Computed values

crystal  case  method  remark  equilibrium charge state for E_F = E_VBM of a-Si3N4 [e]  thermodynamically stable charge state for E_F at the a-Si3N4 CBM [e]
an N vacancy near the interface of SiO2 on Si3N4  2.4 Å into the amorphous Si3N4 from interface 2, at a site bonded to 3 Si  TASK  one site in one model; shallow levels aren't counted  1  -1